Computed values

With rMS-RPBEl, we obtain for Ti2Sn (P63/mmc) an average DOS within approximately ±0.2 eV of the Fermi level of 0.537 states/eV per atom.